First-principles data

Al1 Cs2 F5 (P4/mmm) was studied in M05-2X, where its calculated band gap equals 11.0 eV.
Within PBEsol, PdIn4 (P4/nbm) is found to have a volume of 23 Å³/atom.
Within LDA, Al substituting for Si in WMn2Si (P4/mmm) (1 in 8) (remark: doubtful: it includes the strain energy of another functional's geometry) is found to have a substitution energy of 0.4 eV.
Within PBEsol, Hg2Mo2NiIr3 (I4mm) is found to have a volume of 15 Å³/atom.
a C1 N1 V1 Zr1(11-20) slab (R-3m) (film 4.6 angstroms in thickness) was studied in PBEsol, where its surface energy equals 2.8 J/m2.
A neutral P self-interstitial (P_i) in Ca1 O8 P2 Ti1 (C2/m) (supercell size: 36 atoms, reference: pure elements) was studied in PET-OMat-S (machine-learned potential), where its formation energy equals 3.3 eV.
Within rev-vdW-DF2, a Ru substitutional on Pt (Ru_Pt) (site 1 of 3) in tetragonal Pt3Al (P4/mbm) (1-in-24 replacement) is found to have a density of states within about 0.4 eV of the Fermi level of 0.624 states/eV per atom.
an As1 Ga1 In1 Sb1(110) slab (P2221) (film 8.6 angstroms in thickness) was studied in HSE12+SOC (remark: doubtful: it includes the strain energy of another functional's geometry), where its surface energy equals 0.5 J/m2.
A (110)-oriented film of Ag1 Cu1 La1 Y1 (approx. thickness 8 Å, Cd instead of the outermost Ag) was studied in PBEsol, where its work function equals 3.4 eV.
A (001)-oriented film of Cu2 Y3 Zn4 (thickness t ≈ 8 Å (ordered-cell indices), La substitution at the outermost Y sites) was studied in PBEsol, where its work function equals 3.2 eV.
A neutral vacant Sb site (Va_Sb) in Li1 Rh1 Sb1 Sc1 (F-43m) (64-atom simulation cell) was studied in LDA (remark: doubtful: the moment doesn't fit the electron count, so bands are partly filled on this k-mesh), where its net spin moment of the cell equals 1.223 μB and its largest spin moment on one atom equals 0.039 μB.
Br1 Cl5 Pt1 Tl2 (I4mm) was studied in PBEsol, where its mean electron effective mass equals 0.55 m_e.